At the GGA-PBEsol level, Lu2Cu2SrPbSe6 (space group Amm2) shows a polycrystalline shear modulus in the Voigt-Reuss-Hill approximation of 16.24 GPa, a modulus of elasticity (Hill average) of 44.44 GPa, a Poisson's ratio from the Hill-averaged bulk and shear moduli of 0.368, a longitudinal wave velocity of the polycrystalline aggregate of 3.204 km/s and a vt (polycrystal) of 1.462 km/s. According to HSE, V₂Al (space group I4/mmm, No. 139) has a N(E) within ~0.2 eV of EF of 0.492 states/eV per atom, an average vF of 4.589 10⁵ m/s, a polycrystalline shear modulus in the Voigt-Reuss-Hill approximation of 104.2 GPa, a modulus of elasticity (Hill average) of 258.5 GPa, an elastic stiffness coefficient c11 of 277.8 GPa and an elastic stiffness coefficient c12 of 145.9 GPa. At the r²SCAN level, SrPd₅Ge₂ (space group Immm, No. 71) (under 3 GPa) shows a cell parameter a of 3.938 Å, a unit-cell parameter b of 7.152 Å, a lattice parameter c of 9.930 Å, a mass density of 9.085 g/cm3, a mean NN distance of 2.528 Å and a shortest Pd–neighbor distance in the first coordination shell of 2.422 Å. According to PET-OMAD-S (machine-learned potential), Cu₂Sc₄AsPSe₄ (space group C222, No. 21) has a bulk modulus of 66 GPa. According to r²SCAN, C14 TaCo2 (space group P63/mmc) (-0.5% biaxial strain in the (0001) plane) has a calculated bandgap energy of 0.00 eV. According to GGA-PBEsol, LiFeF₆ (space group R3̄, No. 148) has a magnetization M of 0.38 Bohr magnetons per atom. According to GGA-PBEsol, W4Te3Se5 (space group Cm) has a hole eff. mass (directional harmonic avg.) of 1.044 m_0. According to r²SCAN+rVV10, Ti₅Co₄Pt (space group P4/mmm, No. 123) has an E_form of -0.51 eV per atom.